Relaxed structures from a DFT study of the ligand transfer F* + HCl → Cl* + HF, which hands Cl to the added Al atom (originally bonded to 5 F) on α-AlF3(01-12) with one added AlF3 unit

They can include metastable forms and reference structures, such as a clean host or a free molecule. Learned potentials proposed many of the starting structures, and made any amorphous part.

A slab (Al49ClF147H), relaxed in r2SCAN+rVV10 with the first 56 atoms held:
198
Lattice="13.872 0 0 0.5614 13.8607 0 0 0 25" pbc="T T F"
F 6.68 0.451 6
F 13.616 0.451 6.001
F 3.353 3.916 6
F 10.285 3.914 6.001
F 6.958 7.379 6.001
F 13.898 7.383 6
F 3.633 10.847 6
F 10.57 10.849 6
F 1.965 0.369 7.363
F 8.901 0.369 7.363
F 3.991 1.794 7.396
F 10.927 1.794 7.397
F 5.574 3.834 7.363
F 12.509 3.834 7.362
F 0.663 5.26 7.395
F 7.6 5.259 7.396
F 2.246 7.3 7.363
F 9.181 7.299 7.362
F 4.272 8.725 7.396
F 11.207 8.725 7.395
F 5.854 10.765 7.363
F 12.791 10.765 7.363
F 0.944 12.19 7.396
F 7.88 12.19 7.396
Al 0.153 0.141 7.579
Al 7.089 0.141 7.579
Al 3.762 3.606 7.579
Al 10.697 3.606 7.58
Al 0.434 7.072 7.579
Al 7.37 7.071 7.579
Al 4.042 10.536 7.579
Al 10.978 10.537 7.579
Al 3.605 0.18 7.966
Al 10.541 0.18 7.967
Al 0.277 3.646 7.966
Al 7.214 3.645 7.967
Al 3.886 7.111 7.966
Al 10.822 7.111 7.965
Al 0.559 10.576 7.966
Al 7.494 10.576 7.966
F 6.93 1.913 8.076
F 13.866 1.913 8.076
F 2.002 3.298 8.083
F 8.938 3.297 8.086
F 3.603 5.378 8.076
F 10.539 5.378 8.075
F 5.611 6.763 8.085
F 12.546 6.763 8.082
F 7.211 8.843 8.075
F 14.147 8.843 8.077
F 2.283 10.227 8.084
F 9.219 10.228 8.083
F 3.883 12.308 8.076
F 10.819 12.308 8.077
F 5.891 13.693 8.084
F 12.827 13.693 8.084
F 4.098 3.344 9.442
F 0.809 6.844 9.409
F 7.741 6.81 9.428
F 4.418 10.252 9.419
F 11.347 10.271 9.432
F 8.043 13.731 9.422
F 11.019 3.369 9.467
F 1.083 13.769 9.453
F 3.293 0.619 9.603
F 10.244 0.608 9.62
F 13.864 4.033 9.6
F 6.974 4.075 9.622
F 3.562 7.531 9.613
F 10.506 7.523 9.62
F 7.182 10.996 9.619
F 14.116 10.953 9.625
F 4.565 12.387 10.832
F 5.478 0.592 10.853
F 12.408 0.603 10.934
F 7.651 2.007 10.898
F 4.267 5.469 10.88
F 11.2 5.488 10.944
F 5.72 7.527 10.871
F 12.651 7.584 10.899
F 7.867 8.946 10.899
F 2.403 10.969 10.889
F 9.339 11 10.9
F 11.498 12.408 10.878
F 0.698 2.01 11.04
F 2.135 4.057 11.007
F 0.944 8.935 10.965
Al 7.226 0.276 11.138
F 9.08 4.082 11.061
Al 0.529 7.209 11.133
Al 7.466 7.202 11.147
Al 4.154 10.656 11.133
Al 0.289 0.252 11.21
Al 3.901 3.724 11.197
Al 10.827 3.741 11.24
Al 11.092 10.674 11.152
Al 3.761 0.257 11.302
Al 10.69 0.279 11.347
Al 0.387 3.768 11.315
Al 4.006 7.191 11.343
Al 7.348 3.739 11.375
F 13.95 5.535 11.446
Al 10.939 7.22 11.366
Al 0.688 10.663 11.377
Al 7.624 10.674 11.358
F 5.622 3.346 11.514
F 12.537 3.356 11.527
F 3.505 2.004 11.637
F 7.069 5.507 11.619
F 2.249 6.862 11.596
F 9.181 6.896 11.619
F 3.766 8.961 11.614
F 10.677 8.987 11.624
F 12.802 10.341 11.636
F 5.87 10.351 11.621
F 7.381 12.439 11.62
F 14.306 12.401 11.583
F 2.587 13.761 11.588
F 9.498 13.796 11.619
F 10.416 2.024 11.656
F 6.921 0.733 12.892
F 3.84 4.173 12.938
F 14.094 7.503 12.924
F 7.141 7.664 12.889
F 3.843 11.133 12.877
F 10.793 11.163 12.901
F 13.887 0.506 12.964
F 0.533 3.864 13.049
F 10.761 4.169 13.025
F 4.797 13.749 12.989
F 7.575 3.47 13.112
F 4.4 6.93 13.058
F 11.307 6.971 13.091
F 1.069 10.428 13.116
F 8.001 10.399 13.087
F 11.621 13.802 13.07
F 2.205 0.642 14.223
F 4.358 2.039 14.308
F 11.244 2.093 14.329
F 2.343 7.528 14.334
F 9.273 7.587 14.423
F 4.508 9.049 14.4
F 11.452 9.095 14.423
F 5.978 11.016 14.444
F 8.14 12.531 14.407
Al 7.311 0.4 14.54
F 9.075 0.603 14.521
F 2.253 3.36 14.505
F 7.813 5.607 14.473
Al 7.532 7.339 14.542
Al 4.239 10.781 14.523
F 12.935 11.051 14.475
Al 0.619 7.323 14.597
Al 11.192 10.828 14.552
F 1.281 12.517 14.585
Al 3.919 0.344 14.721
Al 0.458 0.408 14.716
F 13.912 2.135 14.675
Al 3.981 3.782 14.705
F 5.715 4.076 14.708
Al 10.879 0.391 14.838
Al 0.564 3.81 14.845
Al 10.946 3.837 14.796
F 9.226 3.47 14.909
F 12.71 4.224 14.901
Al 4.095 7.281 14.879
Al 11.029 7.336 14.92
Al 7.752 10.782 14.921
Al 7.48 3.843 14.976
F 0.936 5.594 14.963
Al 0.83 10.788 14.977
F 5.665 0.046 15.125
F 3.726 5.507 15.08
F 5.898 7.019 15.117
F 12.837 7.034 15.113
F 0.517 8.974 15.149
F 9.559 10.517 15.118
F 4.12 12.465 15.114
F 12.619 0.069 15.161
F 7.166 2.008 15.194
F 10.68 5.562 15.159
F 7.421 8.992 15.155
F 2.638 10.465 15.151
F 11.078 12.49 15.204
F 1.074 0.836 16.391
F 3.494 0.855 16.373
F 3.603 3.274 16.428
F 3.745 7.718 16.449
F 10.627 0.986 16.486
F 11.082 3.244 16.544
F 1.037 3.393 16.549
F 10.764 7.799 16.497
F 7.469 11.238 16.497
H 10.855 2.199 16.624
F 7.431 4.203 16.6
F 0.51 11.105 16.577
Al 2.295 2.1 16.995
Cl 2.319 2.025 19.06
